compound & symmetry & system & method & remark & κL along a in a single 100 nm grain [W/(m K)] & κL along b in a single 100 nm grain [W/(m K)] & grain-interior phonon thermal conductivity parallel to c at 100 nm grain size [W/(m K)] \\
\hline
BaZrTeO6 & P-31c & at 300 K & DFT-r2SCAN & - & 3.7 & 3.7 & 2.0 \\
RbLuS2O8 & #13 & at T = 300 K & DFT-r2SCAN & - & 0.75 & 1.4 & 1.3 \\
tetragonal MoMgSr2O6 & - & at T = 300 K & DFT-r2SCAN & - & 2.2 & 2.2 & 2.5 \\
Mg3SiO4F2 & #62 & at T = 600 K & DFT-r2SCAN & - & 3.7 & 4.0 & 4.4 \\
SbTeSe & #12 & at T = 300 K & r2SCAN+rVV10 & - & 0.64 & 1.6 & 0.57 \\
barium calcium ruthenium oxide Ba3CaRu2O9 & #164 & at T = 600 K & DFT-r2SCAN & - & 1.9 & 1.9 & 1.7 \\
Y4Al2O9 & P21/c & at 600 K & DFT-r2SCAN & - & 1.6 & 1.5 & 1.3 \\
ZnMgGeO4 & #91 & at T = 600 K & DFT-r2SCAN & - & 5.0 & 5.0 & 5.6 \\
L10 PdMn & - & at T = 600 K & DFT-r2SCAN & metallic, and in good metals electrons carry most of the heat; by PBEsol, their part is 61 W/(m K) at 300 K; the lattice part leaves out scattering by electrons, so may be too high & 5.3 & 5.3 & 4.2 \\
cobalt iron fluoride CoFeF4 & #14 & at T = 300 K & r2SCAN+U & - & 6.7 & 5.7 & 6.8 \\
Sc7BCl12 & #146 & at T = 600 K & DFT-r2SCAN & - & 0.90 & 0.90 & 1.2 \\
samarium bromide SmBr3 & #63 & at T = 300 K & r2SCAN+rVV10 & - & 2.5 & 0.41 & 1.9 \\